With PET-OMat-S (machine-learned potential), we obtain for Ge2 Ni3 Si1 Ti3 (P-62m) a lowest optical phonon at the zone centre (negative if imaginary) of 95.26 cm⁻¹.
Calculations on a sheet of S3 Sb2 with WC yield an ionization energy of 5.80 eV.
With GGA-PBEsol, we obtain for B1 Ga1 In2 Te6 (P-6m2) a density of 6.110 g/cm³, a mean distance to the nearest neighbour of 2.661 Å, a lattice constant a of 4.424 Å, a lattice constant c of 17.25 Å and a mean distance from the B site to its 5 nearest neighbours of 2.476 Å.
With GGA-PBEsol, we obtain for Al1 Ga1 In1 P3 (Cm) (remark: doubtful) a mean electron effective mass of 0.35 m_e.
Calculations on Ag5 Cl2 P1 S4 (Amm2) with GGA-PBE yield a computed smallest direct gap of 1.685 eV.
Calculations on Hf1 N2 O1 Si1 (P21) (in the unit cell of GeSiN2O) with r²SCAN yield a computed band gap of 3.79 eV.
Calculations on NiMo (P2/m) with GGA-PBEsol yield a computed band gap of 0.00 eV.
With GGA-PBEsol, we obtain for Ge1 Ni4 Si3 (Pm) (+3% (001) biaxial strain) a computed band gap of 0.00 eV.
Calculations on Mo1 S6 Se2 W3 (Imm2) with PET-MAD-S 1.6+D3(BJ) (machine-learned potential) yield a formation energy of -0.93 eV/atom.
With PBE0@PBE, we obtain for a sheet of Ga1 In1 Se1 Te1 (biaxially strained in plane by +2.4%) a computed band gap of 1.88 eV.
Calculations on Al1 As1 In2 N2 (P3m1) with r²SCAN yield a density of states within about 0.2 eV of the Fermi level of 0.204 states/eV per atom.
Calculations on Mn1 O7 P2 (P63/m) (non-spin-polarized) with GGA-PBEsol yield a lattice constant a of 4.869 Å, a lattice constant c of 12.18 Å, a density of 3.041 g/cm³ and a mean distance to the nearest neighbour of 1.564 Å.